DFT results

| Compound | Space group | System | Theory | Remark | Result |
|---|---|---|---|---|---|
| AsSeCl | C2/m | sheet, 3 layers | HSE06+D3 | - | computed band-gap energy 1.70 eV |
| TlOCl | Pmmn | sheet, 2 layers | r2SCAN+D3(BJ) | - | cleavage energy 0.22 J/m² |
| V2Ti | P6_3/mmc | - | SOGGA | - | computed band-gap energy 0.00 eV |
| TaRh2 | Cmcm | - | PET-MAD-S 1.6 (machine-learned potential) | - | heat of formation -0.57 eV atom⁻¹ |
| Sn4Sr | Cmcm | (110)-oriented surface, film 13.7 angstroms in thickness | hybrid DFT (HSE06) | - | density of electronic states g(E) within roughly 0.2 eV on either side of the Fermi level 0.408 states/eV per atom |
| NiTeO4 | P-1 | - | DFT (PBEsol) | doubtful: it relaxed to a cell whose proportions differ from the given one's by over 8% | largest local spin magnetic moment μ_spin 1.441 μB |
| RuCs4O4 | I4/m | (100)-oriented surface, film 4.3 angstroms in thickness | DFT (r2SCAN) | not the ground state | surface energy σ 0.36 J/m² |
| Ga2MgGeN4 | I-42m | (100)-oriented surface, film 4.6 angstroms in thickness | DFT (r2SCAN) | - | surface energy σ 3.23 J/m² |
| CdPSe2S | C2/m | 2D form, 2-layer | rVV10 | - | directionally averaged hole effective mass (harmonic mean) 0.581 m_0 |
| Pd2PtLi | Cmmm | - | PET-OMAD-S (machine-learned potential) | - | elastic modulus C44 105.3 GPa; Poisson's ratio (Hill) 0.318; vL (polycrystal) 4.547 km/s; speed of sound (shear waves, polycrystal) 2.349 km/s; Debye temperature derived from elastic moduli 325.8 K |
| RuMo2TiN4 | P-3m1 | - | DFT (PBEsol) | - | lowest zone-center optical phonon frequency (negative if imaginary) 65.61 cm^-1 |
| ordered Cs0.6Rb0.4I | C2/m | - | GW (G0W0@r2SCAN) | - | computed band-gap energy 6.06 eV |
| Al4NiPtIr2 | P4mm | - | DFT (PBEsol) | - | density of electronic states g(E) within roughly 0.4 eV on either side of the Fermi level 0.291 states/eV per atom |
| Cu4RhNb | F-43m | vanadium substitutional on niobium, substituted fraction x = 1/4 | DFT (r2SCAN) | - | substitutional energy 1.03 eV |
| RhCdF6 | R-3 | neutral rhodium-site vacancy, supercell of 32 atoms | DFT (PBEsol) | - | density of electronic states g(E) within roughly 0.4 eV on either side of the Fermi level 0.772 states/eV per atom; spin polarization around the Fermi energy -60.49 %; M_tot per cell 6.998 μB; largest local spin magnetic moment μ_spin 0.879 μB |
| ReLi2Br6 | P-31m | 2D form, 1-layer slab | r2SCAN+rVV10 | not the ground state | E_vac − E_VBM 6.81 eV |
| Cd3ZnCa3 | Imm2 | - | PET-MAD-S 1.6 (machine-learned potential) | - | G_Hill 17.38 GPa; VRH Young's modulus 44.59 GPa; max. Γ phonon freq. (computed cell) 180.3 cm^-1; mixing energy relative to Ca3Zn4 and Ca3Cd4 in the Immm structure 1.570 meV per atom; Poisson's ratio (Hill) 0.283; vL (polycrystal) 3.528 km/s |
| ordered Ga0.5Al0.5Se0.5S0.5 | P3m1 | - | HSE06+D3 | - | volume per atom 23.6 Å3/atom |
| Sn2WMo2S10 | P1 | neutral W-on-Mo antisite, 30-atom cell | r2SCAN+rVV10 | - | mean outward relaxation of the nearest neighbours around the defect -0.008 Å; maximum host-atom displacement Δr_max 0.018 Å |
| Mg6Si2N | Fm-3m | (111) surface, 9.8 Å film | DFT (PBEsol) | - | E_vac − E_VBM 3.98 eV |
| Sn3Bi2As6 | Cm | indium substitutional on tin (site 1 of 3), substituted fraction x = 1/9 | DFT (LDA) | - | density of electronic states g(E) within roughly 0.4 eV on either side of the Fermi level 0.281 states/eV per atom |
| Sc2ZrIn | I4/mmm | (100) surface, 6.6 Å film | DFT (LDA) | - | computed band-gap energy 0.00 eV |
| Pd6MnV2 | C2/m | (100)-oriented surface, film 8.1 angstroms in thickness | TM | - | density of electronic states g(E) within roughly 0.2 eV on either side of the Fermi level 0.874 states/eV per atom; spin polarization around the Fermi energy 22.55 %; largest local spin magnetic moment μ_spin 3.817 μB |
| Nb2Zr3Ge3 | P6_3/mcm | tin substitutional on germanium, substituted fraction x = 1/12 | DFT (r2SCAN) | - | substitutional energy 1.04 eV |